Simulation summary

formula & space group & case & method & result \\
\hline
InAl2NSb2 & I-4m2 & - & r²SCAN & density of states within about 0.2 eV of the Fermi energy 0.304 states/eV per atom \\
Y4Sb2Te3 & P-43m & on the lattice of Y4As2Te3 & r²SCAN & mean distance to the closest neighbouring atom 3.000 angstrom; average distance from the Sb site to its 4 nearest neighbors 3.032 angstrom \\